Computed values

Q: What does mBEEF give for trigonal V<sub>3</sub>TiC<sub>2</sub> (space group P3m1)?
A: The formation enthalpy is -0.54 eV per atom.

Q: What does SevenNet-l3i5 (machine-learned potential) give for monoclinic In<sub>2</sub>Ga<sub>2</sub>As<sub>2</sub>PSb (space group P2)?
A: The bulk elastic modulus is 51 GPa.

Task: estimate the MS0 result for Ta3Al2 (space group P4/mbm).
Answer: density of states N(E) averaged over approximately E<sub>F</sub> ± 0.2 eV 0.308 states/eV per atom

Q: What does PBEsol give for monoclinic Tl<sub>2</sub>LaAcSe<sub>2</sub>S<sub>2</sub> (space group P2/m) (shear strain of +0.75% between the [010] and [100] directions)?
A: The lowest zone-centre optic mode frequency (negative when imaginary) is 18.62 1/cm, the average electronic part of the relative permittivity is 7.474 and the n<sub>avg</sub> (long-wavelength limit, mean over directions) is 2.734.

Q: What does r²SCAN+rVV10 give for trigonal ZrAl<sub>2</sub>MgO<sub>6</sub> (space group P-3m1) (remark: doubtful)?
A: The electron effective mass is 4.77 m0.

Task: estimate the HSE06 result for LiLa2NbO6 (space group P21/c) (+1.5% shear strain between [001] and [010]).
Answer: calculated bandgap energy 5.15 eV

Q: What does AM05 give for monoclinic ordered Sr<sub>0.25</sub>Ca<sub>0.75</sub>Se<sub>2</sub> (space group P2) (remark: doubtful: the gap is so narrow that the bands may be inverted)?
A: The electron effective mass is 0.11 m0.

Task: estimate the r2SCAN result for orthorhombic CdMgY<sub>2</sub>Cs<sub>2</sub>Se<sub>6</sub> (space group Amm2).
Answer: calculated bandgap energy 2.85 eV

Task: estimate the PBEsol result for CsRbPdCuCl6 (space group I-4m2).
Answer: mean atomic volume 23.3 Å^3/atom

Q: What does r2SCAN give for tetragonal CuPdSbO (space group P4/nmm) (in the unit cell of PdCuAsO)?
A: The density of states N(E) averaged over approximately E<sub>F</sub> ± 0.2 eV is 0.406 states/eV per atom.

Q: What does r²SCAN+rVV10 give for hexagonal NiRu<sub>5</sub> (space group P-6m2) (+3.6% strain applied along the [1-100] axis)?
A: The mean atomic volume is 13.2 Å^3/atom.

Task: estimate the HSE06 result for trigonal HgCd<sub>2</sub>Mg<sub>3</sub>Te<sub>6</sub> (space group P3m1).
Answer: formation enthalpy -0.77 eV per atom

Task: estimate the GW (G₀W₀@r²SCAN) result for orthorhombic PtNa<sub>2</sub>Se<sub>2</sub> (space group Cmc2<sub>1</sub>).
Answer: calculated bandgap energy 2.08 eV

Task: estimate the PBEsol+SOC result for trigonal MoW<sub>3</sub>C<sub>2</sub>Si<sub>2</sub> (space group P3m1) (remark: doubtful: it includes the strain energy of another functional's geometry).
Answer: formation enthalpy -0.02 eV per atom

Task: estimate the PET-OMAD-S (machine-learned potential) result for hexagonal ScHf<sub>2</sub>N (space group P6<sub>3</sub>/mmc) (+1.2% strain applied along the [11-20] axis).
Answer: lowest zone-centre optic mode frequency (negative when imaginary) 35.81 1/cm

Q: What does r²SCAN+D3(BJ) give for Cl (space group Cmce) (at 2 GPa)?
A: The calculated direct gap E<sub>g</sub>,dir is 2.557 eV.